DFT results

Task: estimate the DFT (r2SCAN) result for an O atom (bonded to 1 In, 1 Ga and 1 Zn; to 2 In, 1 Ga and 1 Zn without the defect; 2.64 Å from the defect) at an O vacancy holding one H (charge +1; as H on metal; the missing O was bonded to 2 In and 1 Zn; nearest metals In at 2.0 Å, In at 2.2 Å, Zn at 2.6 Å, Ga at 3.4 Å and Ga at 3.6 Å) in InGaZnO4 in the amorphous phase (remark: not checked against measurements; a learned potential made the glass; includes a lasting rearrangement of the glass; without the cell's charged background, about 0.2 eV higher per unit of positive charge; with the core hole its sign may differ).
Answer: initial-state O 1s core-level shift (CLS) from the mean O binding energy in the defect-free film 0.12 eV and initial-state ΔBE(O 1s) vs. the same atom without the defect -0.04 eV

Task: estimate the DD-r2SCAN result for a Hf–vacancy defect pair (HfSi–VO) in α-quartz silicon(IV) oxide (total spin moment of 0 μB in the +2 charge state and 1 μB in the +1 charge state, with a metastable structure in the +1 charge state) (remark: it has rearranged away from the named sites; one charge is never the lowest (negative U); an unsure charge correction; such values missed their lab check).
Answer: E(q = +2, R_eq of q = +1) − E(q = +2, R_eq of q = +2) 1.49 eV and E(q = +1, R_eq of q = +2) − E(q = +1, R_eq of q = +1) 2.40 eV